Calculated properties

HSE06 on r²SCAN geometries gives an O atom (bonded to 1 In, 2 Ga and 2 Zn; 3.69 Å from the defect) at an O vacancy (charge +2; the missing O was bonded to 1 In and 2 Zn; nearest metals Zn at 1.9 Å, Zn at 2.3 Å, In at 2.4 Å, Zn at 3.3 Å and In at 3.3 Å) in amorphous InGaZnO4 generated with a cooling rate of 270 K/ps (remark: such values missed their lab check; a learned potential made the glass) a ¹⁷O QCC (C_Q) of 3.02 MHz.